Computed values

Cs2InP [Amm2] was studied in r2SCAN + SOC, where its energy separation of the spin-split valence bands equals 38 meV, its energy separation of the spin-split conduction bands equals 15 meV and its conduction-band spin-splitting coefficient α equals 0.18 eV Å.
RaGa2Br6 [R3] was studied in r2SCAN + SOC, where its energy separation of the spin-split valence bands equals 7 meV and its energy separation of the spin-split conduction bands equals 0.00 meV.
orthorhombic La3 N1 Se3 [No. 62] was studied in r2SCAN + SOC, where its energy separation of the spin-split valence bands equals 0.00 meV, its valence-band spin-splitting constant equals 0.00 eV Å, its energy separation of the spin-split conduction bands equals 0.00 meV and its conduction-band spin-splitting coefficient α equals 0.00 eV Å.
orthorhombic CsCdAuSe2 (cesium cadmium gold selenide) [No. 67] was studied in r2SCAN + SOC, where its energy separation of the spin-split valence bands equals 0.00 meV, its valence-band spin-splitting constant equals 0.00 eV Å, its energy separation of the spin-split conduction bands equals 0.00 meV and its conduction-band spin-splitting coefficient α equals 0.00 eV Å.
orthorhombic Fr3AuCl2 (francium gold chloride) [No. 71] was studied in r2SCAN + SOC, where its energy separation of the spin-split valence bands equals 0.00 meV, its valence-band spin-splitting constant equals 0.00 eV Å, its energy separation of the spin-split conduction bands equals 0.00 meV and its conduction-band spin-splitting coefficient α equals 0.00 eV Å.
rhombohedral Ag3 I1 S3 Te1 [No. 160] was studied in r2SCAN + SOC, where its energy separation of the spin-split valence bands equals 26 meV, its energy separation of the spin-split conduction bands equals 0.00 meV and its conduction-band spin-splitting coefficient α equals 0.17 eV Å.
Within r2SCAN + SOC, orthorhombic Ca3 Ge1 Te4 [No. 31] is found to have an energy separation of the spin-split valence bands of 15 meV, a valence-band spin-splitting constant of 0.36 eV Å and an energy separation of the spin-split conduction bands of 7 meV.
Within r2SCAN + SOC, orthorhombic ordered Hg0.5Cd0.5Se [No. 31] is found to have an energy separation of the spin-split valence bands of 0.00 meV, a valence-band spin-splitting constant of 0.22 eV Å, an energy separation of the spin-split conduction bands of 0.00 meV and a conduction-band spin-splitting coefficient α of 0.41 eV Å.
Within r2SCAN + SOC, tetragonal Na5YW4O16 (sodium yttrium tungsten oxide) [No. 88] is found to have an energy separation of the spin-split valence bands of 0.00 meV, a valence-band spin-splitting constant of 0.00 eV Å, an energy separation of the spin-split conduction bands of 0.00 meV and a conduction-band spin-splitting coefficient α of 0.00 eV Å.
trigonal Ba2 Cl1 I1 Se1 [No. 156] was studied in r2SCAN + SOC, where its energy separation of the spin-split valence bands equals 57 meV, its valence-band spin-splitting constant equals 0.32 eV Å, its energy separation of the spin-split conduction bands equals 0.00 meV and its conduction-band spin-splitting coefficient α equals 0.05 eV Å.
Within r2SCAN + SOC, rhombohedral Bi2Te3 [R-3m] is found to have an energy separation of the spin-split valence bands of 0.00 meV, a valence-band spin-splitting constant of 0.00 eV Å, an energy separation of the spin-split conduction bands of 0.00 meV and a conduction-band spin-splitting coefficient α of 0.00 eV Å.
C11H9N3O2 [P21] was studied in r2SCAN + SOC, where its energy separation of the spin-split valence bands equals 0.00 meV and its energy separation of the spin-split conduction bands equals 0.00 meV.